First-principles data

| Formula | Case | Theory | Remark | Result |
|---|---|---|---|---|
| O-vacancy complex with 2 N in place of 2 neighboring O, near the interface between amorphous HfO2 and the amorphous InGa3Zn2O8 beneath it | 0.2 Å into the amorphous HfO2 from interface 1 | HISS | one site in one model; a metastable level in HSE06; the glass itself may hold the carrier; includes a wider rearrangement of the stack; the same calculation in HSE06 missed its lab check | transition level above valence band of amorphous InGa3Zn2O8 (+2/+1) 3.70 eV |
| near-interface Ga vacancy in an a-Al2O3/a-InGa3Zn2O8 stack | 2.2 Å into the amorphous InGa3Zn2O8 from interface 1 | HSE06 | one site in one model; the defect moves or rebonds away from this site; includes a wider rearrangement of the stack; this method missed its lab check | transition level above valence band of amorphous InGa3Zn2O8 (-1/-3) 1.79 eV |